Calculated properties

compound & symmetry & case & method & remark & result \\
\hline
Sc5Ag4Al & P4/mmm, No. 123 & - & r2SCAN+SOC & - & average DOS within approximately ±0.2 eV of the Fermi level 0.653 states/eV per atom \\
La3Pd2Ge4 & C2/m, No. 12 & +1% uniaxial strain along [010] & PBEsol & - & average DOS within approximately ±0.2 eV of the Fermi level 0.546 states/eV per atom; E_strained − E_unstrained 0.680 meV/atom; uniaxial normal stress (compression negative) 1.061 GPa \\
Mn2Ni4PtPd & Pmmm, No. 47 & +2.25% biaxial strain in the (001) plane, other dimensions held & HSE06 & - & average DOS within approximately ±0.2 eV of the Fermi level 0.267 states/eV per atom; spin polarization near E_F -25.95 %; maximum spin magnetic moment on a single atom 4.319 μ_B; E_strained − E_unstrained 9.059 meV/atom; ⟨σ_∥⟩ (tension positive) 4.193 GPa \\
WPd7 & I4/mmm, No. 139 & at 4.5 GPa & PBEsol & - & average DOS within approximately ±0.2 eV of the Fermi level 0.719 states/eV per atom \\
Ag9Cu & Pmmm, No. 47 & - & HSE06 & doubtful: the k-mesh, or the interpolation on it, may be too coarse & average DOS within approximately ±0.2 eV of the Fermi level 0.222 states/eV per atom \\
TiPd2 & I4/mmm & at 5 GPa & OFR2 & - & average DOS within approximately ±0.2 eV of the Fermi level 0.660 states/eV per atom; ⟨v_F⟩ 3.376 10⁵ m/s \\
Pt5Ag & P4/mmm, No. 123 & +1.6% biaxial strain in the (100) plane & LDA & - & average DOS within approximately ±0.2 eV of the Fermi level 1.395 states/eV per atom; E_strained − E_unstrained 8.991 meV/atom; ⟨σ_∥⟩ (tension positive) 6.000 GPa \\
RuNiAl & P3m1, No. 156 & on the lattice of CoNiAl & PBEsol & - & average DOS within approximately ±0.2 eV of the Fermi level 0.983 states/eV per atom \\
Ni4AgSn & C2/m, No. 12 & - & PBEsol & doubtful: the average over energy may be far from the value at the Fermi level itself, and can even change the other way & average DOS within approximately ±0.2 eV of the Fermi level 0.914 states/eV per atom \\
Ga2AlAs3 & F222 & - & HSE06 & - & average DOS within approximately ±0.2 eV of the Fermi level 0.295 states/eV per atom \\
BaGe2 & P6/mmm, No. 191 & - & PBEsol+SOC & - & average DOS within approximately ±0.2 eV of the Fermi level 0.520 states/eV per atom \\
TaCo2Al5 & I4/mmm & at 6 GPa & r²SCAN & - & average DOS within approximately ±0.2 eV of the Fermi level 0.146 states/eV per atom; Hill shear modulus 129.8 GPa; Young's modulus E in the Hill approximation 315.9 GPa; C11 350.2 GPa; C12 102.2 GPa; C13 116.7 GPa \\
HfTa2C & Cmmm, No. 65 & - & SG4 & - & average DOS within approximately ±0.2 eV of the Fermi level 0.477 states/eV per atom; ⟨v_F⟩ 4.245 10⁵ m/s \\
HfWS3Se & R3m, No. 160 & - & SCAN+rVV10 & - & average DOS within approximately ±0.2 eV of the Fermi level 0.243 states/eV per atom \\
NbAl3 & Pm-3m, No. 221 & - & WC & - & average DOS within approximately ±0.2 eV of the Fermi level 0.551 states/eV per atom; ⟨v_F⟩ 5.306 10⁵ m/s \\
Nb2GaC MAX phase & - & +2.4% uniaxial strain along [11-20] & HSE06 & - & average DOS within approximately ±0.2 eV of the Fermi level 0.353 states/eV per atom; E_strained − E_unstrained 6.098 meV/atom; uniaxial normal stress (compression negative) 5.505 GPa \\